DFT results

When an additional N atom in a-Ti₃₅Al₁₅N₅₀ (in one cell, at the highest saddle of the easiest endless path, with nearby atoms Al 1.87, Ti 1.87, Ti 2.30, Ti 2.36 Å away) is calculated with r²SCAN (remark: a learned potential made the glass; no mode is imaginary here, as the unstable one also moves the host), the ω_min of the three N vibrational modes in the frozen-host approximation is 126 cm⁻¹, the N vibrational frequency (host atoms fixed, middle of three modes) is 458 cm⁻¹ and the highest of the three normal-mode frequencies of nitrogen in a rigid host is 719 cm⁻¹.